## low-density amorphous structure of InGaZnO₄ at 5.24 grams per cubic centimetre, O atom (neighbours In at 2.10 Å (which has 4 O), In at 2.12 Å (5 O), In at 2.16 Å (5 O); 2.36 Å from the defect) at interstitial H (charge 0; as H on metal; nearest metals In at 2.3 Å, Ga at 3.1 Å, In at 3.1 Å, Zn at 3.2 Å and In at 3.2 Å)
DFT (r2SCAN) results
remark: a learned potential made the glass; this form is never the stable one in HSE06
local s spin magnetization inside the PAW sphere: 0.003 electrons
atomic p spin population (PAW sphere): 0.061 electrons